Formula & Symmetry & System & Functional & Result & expt. \\
\hline
(1 1 0) tetragonal ordered Mg$_{0.5}$Cd$_{0.5}$Te surface & I-42d, tetragonal & d$_{slab}$ = 9.1 Å & DFT (PBEsol) & average distance from each atom to its closest neighbor 2.753 Å; z$_{max}$ − z$_{min}$ of the slab's atomic positions 7.372 Å; min. internuclear distance 2.738 Å & - \\
(0 1 0) orthorhombic SrMgF$_{4}$ surface & Cmc2$_{1}$, orthorhombic & d$_{slab}$ = 14.7 Å & DFT (PBE) & E$_{vac}$ − E$_{CBM}$ 1.63 eV & - \\
trigonal ordered Mg$_{0.5}$Zn$_{0.5}$O & P3m1, trigonal & +0.8% biaxial strain in the (0001) plane & HSEsol & calculated largest energy gap near the Fermi level 3.280 eV; calculated occupied-unoccupied gap 3.280 eV & Mg0.5Zn0.5O (alloy): band gap = 4.5 eV (film, metastable solid solution) \\
monoclinic IrSe$_{2}$ & C2/m, monoclinic & - & DFT (PBEsol) & ΔE$_{f}$ -0.35 eV atom⁻¹ & - \\